Simulation summary

We ran r²SCAN on Pd<sub>7</sub>Cu (Fm-3m, no. 225) and found that its interband ε<sub>2</sub> at 0.5 eV is 70, its interband ε<sub>2</sub> at 0.75 eV is 49, its interband ε<sub>2</sub> at 1 eV is 36, its interband ε<sub>2</sub> at 1.25 eV is 31, its interband ε<sub>2</sub> at 1.5 eV is 26 and its interband ε<sub>2</sub> at 2 eV is 17.
We ran r²SCAN on MgHf<sub>2</sub>Au<sub>6</sub> (C2/m, no. 12) and found that its interband ε<sub>2</sub> at 3 eV is 15 and its interband ε<sub>2</sub> at 5 eV is 8.9.
When Y<sub>3</sub>Nb<sub>2</sub>Al<sub>9</sub> (Immm, no. 71) is calculated with r²SCAN, the interband ε<sub>2</sub> at 3 eV is 14 and the interband ε<sub>2</sub> at 5 eV is 9.8.
We ran r2SCAN+rVV10 on ordered Ta<sub>5</sub>Te<sub>0.5</sub>Se<sub>1.5</sub> (P4mm, no. 99) and found that its interband ε<sub>2</sub> at 0.5 eV is 41, its interband ε<sub>2</sub> at 0.75 eV is 29, its interband ε<sub>2</sub> at 1 eV is 25, its interband ε<sub>2</sub> at 1.25 eV is 24, its interband ε<sub>2</sub> at 1.5 eV is 26 and its interband ε<sub>2</sub> at 2 eV is 20.